RPBE on r2SCAN geometries predicts that the point defect Fe_Ru in RuSi (ruthenium monosilicide) (space group No. 221) (remark: not checked against measurements) has a solution energy (against bulk Fe and bulk Ru) of 0.70 eV. r2SCAN+rVV10 on r2SCAN geometries predicts that the recoil ejection of SiF from the surface of initially bare β-Si3N4(10-10), then modified (added HF: 0.8 per nm²) (kick along the outward normal to the group SiF as a whole, which has 3 Si-N bonds to the surface and whose Si lies 1.58 Å below the highest atom, 1.32 nm² cell at 0 K) (remark: not checked against measurements) has a frozen-atom removal energy (to take neutral SiF far away with every atom frozen) of 12.64 eV. ωB97M-V//ωB97X-D3(BJ) gives the gas-phase dissociative electron attachment e⁻ + MgCp(OtBu) → MgCp⁻ + OtBu (remark: not checked against measurements) a thermochemical threshold energy at 0 K of 3.17 eV. PBEsol predicts that the band of the bend of CH bonded to two C and Hf (mixed with the C-C stretch of CH bonded to two C and Hf; the 4th highest in wavenumber of 6 such; 2 modes per cell) at the reacting site before the step O-Hf(C5H5)(NMe2)(OH)* + H2O → O-Hf(C5H5)(OH)2* + HNMe2 (earlier: HfCp(NMe2)3 binds at O-H and loses NMe2 as HNMe2, then H2O replaces the grafted group's NMe2 with OH, releasing HNMe2) on α-cristobalite SiO2(101) with 4.9 single silanols per nm² (1.6 nm² cell) (remark: not checked against measurements) has an infrared intensity (per cell, field normal to the surface) of 8.7 km/mol. ωB97X-D3(BJ) predicts that gaseous CoCp(chd) (name: (1,3-cyclohexadiene)(cyclopentadienyl)cobalt) has a zero-point energy of 5.773 eV. ωB97M-V//r2SCAN+rVV10 predicts that the reaction ZrI4* → ZrI4(g) at the added Zr atom (originally bonded to 6 F) on β-ZrF4(100) with one added ZrF4 unit (in-plane supercell area: 1.54 nm2) (remark: not checked against measurements) has a desorption energy of the etch product of 1.26 eV. PBEsol (partly with r2SCAN force constants) + T-matrix and Boltzmann transport predicts that the point defect Zn_i in hexagonal gallium(III) nitride (neutral defects, 1 × 10²⁰ cm⁻³, directionally averaged) (remark: the same calculation in r2SCAN missed its lab check) has a lattice thermal conductivity at 200 K of 139 W/(m K), a lattice thermal conductivity at 400 K of 75.0 W/(m K) and a lattice thermal conductivity at 600 K of 54.3 W/(m K). harmonic transition-state theory on RPBE//rev-vdW-DF2 predicts that the dissociation of adsorbed H2 into 2 adsorbed H on Al-terminated RuAl(100) precovered with I at 5.6 atoms/nm² (periodic surface cell of 1.07 square nanometres) has a log10 of the backward rate constant in s⁻¹ (300 °C, per site at unit coverages) of 2.8 and a log10 of the reaction probability per collision from the gas (300 °C, if the layer doesn't block it) of -11.8. HSE06-D3(BJ)//r2SCAN+rVV10 predicts that the reaction O-H* + HfCp(NMe2)3 → O-Hf(C5H5)(NMe2)2* + HNMe2 (first ligand exchange) on OH-functionalized amorphous HfO2 (6.7 groups/nm²) (computational cell spanning 1.19 nm^2) (remark: not checked against measurements; one patch of a glass that a learned potential made) has a reaction energy (from the separated reactants to the separated products) of -2.10 eV, a reaction energy (from the separated reactants to the adsorbed products, before desorption) of -2.55 eV and a desorption energy of the gaseous product of 0.46 eV. HSE06 on r2SCAN geometries gives an O atom (neighbours In at 2.13 Å (which has 5 O), In at 2.16 Å (5 O), In at 2.18 Å (6 O), In at 2.28 Å (5 O); 2.53 Å from the defect) at an O vacancy holding one H (charge +1; as H on metal; the missing O was bonded to 4 In; nearest metals In at 2.0 Å, In at 2.1 Å, In at 2.2 Å, In at 2.9 Å and In at 3.5 Å) in non-crystalline In2O3 (remark: such values missed their lab check; a learned potential made the glass; the sign means little, as η is near 1) a quadrupole coupling C_Q of ¹⁷O of -2.31 MHz and a field-gradient asymmetry η of 0.87. r2SCAN gives the point defect Re_Mg in rock salt magnesia (net magnetization 1 μB (q = +4), 2 μB (q = +3)) (remark: an unsure charge correction; one charge would lose its carrier to a band) a mass-weighted displacement ΔQ between the charge states (+4/+3) of 0.99 amu^½ Å and a largest displacement of an atom between the charge states (+4/+3) of 0.08 Å. HSE06 on r2SCAN geometries predicts that a Ga atom (bonded to 5 O at 1.87 to 1.99 Å) in amorphous oxide with a metal composition of In:Ga:Zn = 1:4:1 (defect-free quenched configuration #6) (remark: such values missed their lab check; a learned potential made the glass) has a quadrupole coupling C_Q of ⁷¹Ga of -7.9 MHz. LAK on r2SCAN geometries gives a Ga atom (neighbours O at 1.81, 1.81, 1.82 and 1.96 Å; nearest metal Ga at 3.10 Å; 3.5 Å from the defect) at an O vacancy with one H 3.0 Å away (charge 0; as H on metal; the missing O was bonded to 3 Ga; the metals nearest to the vacant site are Ga at 1.6 Å, Ga at 1.8 Å, Ga at 2.2 Å, Ga at 3.5 Å and Ga at 3.5 Å) in a-In-Ga-O (cation ratio In:Ga = 1:5) (remark: a learned potential made the glass; this form is never the stable one in HSE06) a net s spin on the atom (in its PAW sphere) of 0.003 electrons, a net p spin on the atom (in its PAW sphere) of 0.005 electrons and a net d spin on the atom (in its PAW sphere) of 0.001 electrons. TASK predicts that C on Si's site near the interface of nitrided SiO2 on the polar faces of 4H-SiC (1.1 Å into the 4H-SiC from interface 2, the C face, (000-1), of 4H-SiC against nitrided SiO2, at a site bonded to 2 C + 2 N) (remark: one site in one model; includes a wider rearrangement of the stack; the same calculation in HSE06 missed its lab check) has a transition level above valence band of 4H-SiC (0/-1) of 1.36 eV. r2SCAN gives an extra Cl atom in amorphous Ta50C25N25 (mean over cells) (remark: not checked against measurements; a learned potential made the glass) a zero-point correction to the activation energy of permeation (from Cl2 gas) of 0.03 eV. RPBE//r2SCAN+rVV10 gives the ligand transfer F* + BBr3 → Br* + BFBr2, which hands Br to a top Al atom (originally bonded to 2 O and 2 F) on fluorinated α-Al2O3(0001), with 10.2 F per nm² (1.37 nm² cell) (remark: not checked against measurements; the starting site has a lower form) an adsorption energy before reaction (negative if bound) of 0.60 eV, a reaction energy (from the separated reactants to the separated products) of -0.35 eV, a reaction energy (from the separated reactants to the adsorbed products, before desorption) of 0.10 eV and a desorption energy of the gaseous product of -0.45 eV.